Calculated properties

Formula & Case & Method & Remark & net Rh GPC at 200 °C [atoms/nm²] & net Rh GPC at 300 °C [atoms/nm²] \\
\hline
thermal atomic layer deposition of rhodium on Rh(100) with Rh(EtCp)(chd) as the precursor and O$_{3}$ as the co-reactant & doses: 10 Pa for 2 s then 100 Pa for 10 s, with 5 s purges, chd: 1,3-cyclohexadiene & a mean-field microkinetic model on RPBE//rev-vdW-DF2 (worse than guessing on published processes) & this model missed its lab check; the model has no sink for the precursor's carbon, so any that stays limits growth; saturation is unsure, as dense layers rebuild the surface; no growth of Rh; that may be false, as this functional puts deposition too far uphill & 0.00 & 0.00 \\